DFT results

amorphous InGaZnO4 (a-InGaZnO4), Ga atom (bonded to 4 O; 2.92 Å from the defect) at interstitial H (charge -1; as H on metal; nearest metals Ga at 1.5 Å, Zn at 2.3 Å, Ga at 2.5 Å, Ga at 2.9 Å and Zn at 3.0 Å) | r2SCAN (remark: such values missed their lab check; a learned potential made the glass; the structure isn't a minimum in HSE06; usually not the lowest form at this charge) | ⁷¹Ga NMR quadrupolar coupling parameter C_Q -14.2 MHz | quadrupole asymmetry parameter η 0.83